Simulation summary

Mo2Re2ZnAl (No. 8) by PET-OMAD-S (machine-learned potential) -> bulk modulus 218 GPa